Simulation summary

SnSeTe, sheet
functional: LDA (VWN)
near-Fermi-level density of states (DOS, window half-width ≈ 0.2 eV): 0.424 states/eV per atom

IrCo₃ (Cmmm)
functional: DFT (LDA)
near-Fermi-level density of states (DOS, window half-width ≈ 0.2 eV): 1.460 states/eV per atom
average band velocity magnitude at EF: 2.882 10⁵ m/s
degree of spin polarisation around EF: -30.91 %
largest atomic spin magnetic moment: 1.778 μB

Cu₄PtNi₂Al (R3̄m), pressurized to 3 GPa
functional: DFT (PBEsol)
near-Fermi-level density of states (DOS, window half-width ≈ 0.2 eV): 0.501 states/eV per atom

cubic SrRuO3 (Pm-3m)
functional: DFT (PBEsol)
near-Fermi-level density of states (DOS, window half-width ≈ 0.2 eV): 0.608 states/eV per atom
degree of spin polarisation around EF: 9.06 %